First-principles data

Compound & Symmetry & Case & Method & Remark & ⁶⁹Ga quadrupole coupling constant [MHz] & N↑ − N↓ in the atom's Voronoi cell [electrons] \\
\hline
wurtzite gallium(III) nitride & P63mc & missing nitrogen atom next to lithium substituting for gallium (v_N–Li_Ga), charge 0, spin 1/2, about Cs symmetry, nucleus: Ga with 4 N at 1.93 to 1.98 Å, 3.09 Å from the atom with the most spin, mean of 2 alike & DD-PBE0 on HSE06 geometries & this charge is never the stable one & 10.6 & 0.005 \\